Computed values

YCu5O8Cl in Immm, double counting: fixed, kelvin: 600 by PBEsol+DMFT at 600 K with a fixed double counting => share of the density of states projected onto magnetic ions at the poorer gap edge in dynamical mean-field theory (0 if there is no gap or a wide band sets it) 0.0 %
MoO5Tl4 in P31c by DFT-r2SCAN => crystallographic density Dx 6.39 g/cm³, cohesive energy 4.13 eV per atom
BeNi4Sc in P6/mmm by DFT-r2SCAN => crystallographic density Dx 6.72 g/cm³, E_hull (compound itself excluded from the hull) 70 meV per atom, cohesive energy 4.76 eV per atom, density of states at the Fermi energy 0.67 per eV per atom
As2MnSr in P2_1/m by DFT-r2SCAN => atomic volume 23.4 Å3/atom
HfNO3Ta in P2_1 by DFT-r2SCAN => atomic volume 10.9 Å3/atom
KLuTe2 in P6_3/mmc by r²SCAN+rVV10 => atomic volume 34.1 Å3/atom
CrB-type HfNi by DFT-r2SCAN => net magnetization 0.00 Bohr magnetons per atom
CoO (cobalt monoxide) in P4_2/mnm by r²SCAN+U+rVV10 => crystallographic density Dx 5.02 g/cm³, E_hull (compound itself excluded from the hull) 70 meV per atom; vs measured: CoO (halite, Fm-3m): density = 6.45 g/cm³ (calculated from molar volume)
Ir2Si2Th in P4/nmm by DFT-r2SCAN => crystallographic density Dx 12.89 g/cm³, E_hull (compound itself excluded from the hull) -98 meV per atom, cohesive energy 7.07 eV per atom, density of states at the Fermi energy 0.53 per eV per atom
BaCoO5Sr2 in I4/mcm by DFT-r2SCAN => maximum local moment m_max 2.90 μ_B, net magnetization 0.00 T, energy by which FM order is favored over the best competing order -8 meV per magnetic atom
SmSbTe in P4/nmm by DFT-r2SCAN => crystallographic density Dx 7.52 g/cm³, E_hull (compound itself excluded from the hull) -87 meV per atom, density of states at the Fermi energy 0.20 per eV per atom
Y3BiO4Br4 in P4mm by r²SCAN+rVV10 => compression modulus 41 GPa
YTi2Te4 in C2/m by DFT-r2SCAN => heat of formation -1.11 eV per atom
F2HgTl in C2/m by DFT-HSE06 => calculated energy band gap 1.92 eV
H8Rb3Y2 in I4/mmm by DFT-PBE => crystallographic density Dx 3.22 g/cm³, E_hull (compound itself excluded from the hull) 88 meV per atom, cohesive energy 2.56 eV per atom, density of states at the Fermi energy 0.19 per eV per atom
ordered Na0.5Li1.5PtBi in P-4m2 by DFT-r2SCAN => net magnetization 0.00 Bohr magnetons per atom